HSE06 ΔSCF on r2SCAN+rVV10 geometries run on hydroxylated monoclinic (-111) HfO2 with surface densities of 2.3 × 10¹⁴ cm⁻² terminal OH, 2.3 × 10¹⁴ cm⁻² bridging OH and 2.3 × 10¹⁴ cm⁻² H2O, surface Hf atom (bonded to 6 O; 2.3 Å below the adsorbate-free surface's top heavy atom) beside intact adsorbed hexafluoroacetylacetone (enol), θ = 0.76 nm⁻² (remark: its lab check passed, but had no case like this; its calibration, in a metal, may not carry over; at best metastable, as a reacted form is lower; a bond of the surface opens; less sure for a transition metal in a compound) finished: core-level Hf 4f7/2 binding energy (from the vacuum level of the adsorbate-free surface, calibrated to one measured line) = 20.92 eV